First-principles data

Within RPBE//rev-vdW-DF2, the elementary step CHC* + * → CH* + C* on Mo(111) is found to have a forward activation barrier from the adsorbed reactant of 1.21 eV.
the reaction CHCCHCHC* → CCHCHC* + CH* on Co(0001) was studied in rev-vdW-DF2 (remark: this method missed its lab check), where its forward activation barrier from the adsorbed reactant equals 1.11 eV.
Within optB88-vdW//rev-vdW-DF2, the loss of one H atom from adsorbed CH2CHCCH to the Rh(211) surface, leaving CHCHCCH* and H* (remark: the same calculation in rev-vdW-DF2 missed its lab check) is found to have a forward activation barrier from the adsorbed reactant of 0.59 eV and a TS energy vs. gas-phase reactant of -3.10 eV.
CHCCHC* → 2 CHC* on Ru(10-11) was studied in RPBE//rev-vdW-DF2, where its forward activation barrier from the adsorbed reactant equals 1.00 eV.
the reaction Mo((CH3)3CN)2(N(CH3)2)2* → Mo(CH3C(CH2)(CH3)N)((CH3)3CN)(N(CH3)2)2* + H* on Si-terminated tetragonal MoSi2(112) was studied in optB88-vdW//rev-vdW-DF2 (remark: the same calculation in rev-vdW-DF2 missed its lab check), where its forward activation barrier from the adsorbed reactant equals 2.03 eV and its TS energy vs. gas-phase reactant equals -1.22 eV.
Within optB88-vdW//rev-vdW-DF2, the reaction Ti(NH2)CpCl2* → TiCp(NH)Cl2* + H* on N/Ti-terminated TiN(100) (remark: the same calculation in rev-vdW-DF2 missed its lab check; further bonds break past the saddle) is found to have a forward activation barrier from the adsorbed reactant of 1.25 eV.
Within rev-vdW-DF2, the surface reaction NH2NH_ads → NH2_ads + NH_ads over Cu(111) (remark: this method missed its lab check) is found to have a forward activation barrier from the adsorbed reactant of 1.00 eV.
splitting of molecularly adsorbed Si2 into 2 Si adatoms on Al/Sc-terminated Al3Sc(111) was studied in RPBE//rev-vdW-DF2 (remark: the saddle has no imaginary mode on a rigid slab; the barrier may be too low, as DFT didn't follow the whole path), where its forward activation barrier from the adsorbed reactant equals 0.05 eV.
the reaction Ni(cyclo[CCHCHCHCH])(CH2CHCH2)* → Ni(CH2CHCH2)* + cyclo[CCHCHCHCH]* on Ni/Si-terminated NiSi(111) was studied in RPBE//rev-vdW-DF2 (remark: the barrier may be far too high, as the path may not begin at the reactant's lowest pose; DFT didn't follow the whole path), where its forward activation barrier from the adsorbed reactant equals 0.52 eV.
the loss of one F atom from adsorbed BF3 to the Ir(211) surface, leaving BF2* and F* was studied in rev-vdW-DF2 (remark: this method missed its lab check), where its forward activation barrier from the adsorbed reactant equals 0.35 eV and its TS energy vs. gas-phase reactant equals 0.12 eV.
Within r2SCAN+rVV10//rev-vdW-DF2, the CuI(a) → Cu(a) + I(a) dissociation step on the Al-terminated (001) facet of θ-CuAl2 (remark: the same calculation in rev-vdW-DF2 missed its lab check; the saddle has no imaginary mode on a rigid slab; the surface itself rearranges) is found to have a forward activation barrier from the adsorbed reactant of 0.12 eV and a TS energy vs. gas-phase reactant of -3.39 eV.
Within optB88-vdW//rev-vdW-DF2, acetylacetonate release SiH2OC(CH3)(CHC(CH3)(O))* → acac* + SiH2* on mixed Co/Si-terminated CoSi(100) (acac: acetylacetonate) (remark: the same calculation in rev-vdW-DF2 missed its lab check; further bonds break past the saddle) is found to have a forward activation barrier from the adsorbed reactant of 1.20 eV.
cleavage of hydrogen from surface-bound SiH2Cl2, with SiHCl2 and H both staying adsorbed, on Mo5Si3(110) terminated by silicon was studied in r2SCAN+rVV10//rev-vdW-DF2 (remark: the same calculation in rev-vdW-DF2 missed its lab check; the barrier may be too low, as DFT didn't follow the whole path; it probably has a faster way to split), where its forward activation barrier from the adsorbed reactant equals 0.01 eV and its TS energy vs. gas-phase reactant equals -1.49 eV.
Within RPBE//rev-vdW-DF2, the reaction Al(iPr-amd)I* → Al(iPr-amd)* + I* on Al/Ni-terminated NiAl(110) (iPr-amd: N,N'-diisopropylacetamidinate) (remark: a bond is so stretched that an adsorbate may be little more than its pieces) is found to have a forward activation barrier from the adsorbed reactant of 0.22 eV.
the reaction CH3NH* → CH3N* + H* on W(110) was studied in r2SCAN+rVV10//rev-vdW-DF2 (remark: the same calculation in rev-vdW-DF2 missed its lab check), where its forward activation barrier from the adsorbed reactant equals 0.36 eV.
Within rev-vdW-DF2, the surface reaction CHC(C)NCHC_ads → CCHNCC_ads + CH_ads over Ni(111) (remark: this method missed its lab check) is found to have a forward activation barrier from the adsorbed reactant of 0.68 eV.
Within RPBE//rev-vdW-DF2, the reaction CH3NCH2* → CH3NCH* + H* on Si-terminated CoSi2(111) is found to have a forward activation barrier from the adsorbed reactant of 0.65 eV and a TS energy vs. gas-phase reactant of 0.11 eV.
the reaction Ti(CH3)Cl2* → TiCl2* + CH3* on Al-terminated γ-TiAl(110) was studied in RPBE//rev-vdW-DF2 (remark: may include the slab's own magnetism; the saddle has no imaginary mode on a rigid slab; the saddle is mainly another motion than the bond's breaking), where its forward activation barrier from the adsorbed reactant equals 0.74 eV.
the reaction Pt(CH3)(CO)2* → Pt(CO)2* + CH3* on Si-terminated PtSi(011) (axes b < a < c) was studied in rev-vdW-DF2 (remark: this method missed its lab check), where its forward activation barrier from the adsorbed reactant equals 0.11 eV.
Within RPBE//rev-vdW-DF2, the dissociation step I2* → 2I* on the silicon-terminated (011) surface of IrSi (indexed with b < a < c) (remark: the saddle is mainly another motion than the bond's breaking) is found to have a forward activation barrier from the adsorbed reactant of 0.11 eV and a TS energy vs. gas-phase reactant of -0.46 eV.